Simulation summary

Compound & Space group & Case & Functional & Result \\
\hline
WTi$_2$(110) surface & I4/mmm & 11.3 Å thick & v2-sregTM & density of states N(E) averaged over approximately E$_F$ ± 0.2 eV 1.646 states/eV per atom \\
Pd$_4$MoW(110) surface & P4/mmm & 7.7 Å thick & hybrid DFT (HSE06) & density of states N(E) averaged over approximately E$_F$ ± 0.2 eV 0.510 states/eV per atom \\
NiPtCoFe & R3m & - & DFT (r2SCAN) & density of states N(E) averaged over approximately E$_F$ ± 0.2 eV 1.102 states/eV per atom; average v$_F$ 2.865 10⁵ m/s; spin polarization around the Fermi energy -73.09 %; largest on-site spin moment 3.077 Bohr magnetons \\
ZnAuPd$_3$ & C2/c & - & BLYP & density of states N(E) averaged over approximately E$_F$ ± 0.2 eV 0.410 states/eV per atom \\
Zn$_2$Ag$_2$La & I4/mmm & - & r2SCAN+SOC & density of states N(E) averaged over approximately E$_F$ ± 0.2 eV 0.703 states/eV per atom \\
InRh$_2$Y$_2$(010) surface & Immm & 11.6 Å thick & hybrid DFT (HSE06) & density of states N(E) averaged over approximately E$_F$ ± 0.2 eV 0.490 states/eV per atom \\
CuIrRu & P4/nmm & - & hybrid DFT (HSE06) & density of states N(E) averaged over approximately E$_F$ ± 0.2 eV 0.547 states/eV per atom \\
Sc2NiAl4Si2 & I4/mmm & (001) surface, 9.3 Å film & DFT (r2SCAN) & density of states N(E) averaged over approximately E$_F$ ± 0.2 eV 0.628 states/eV per atom \\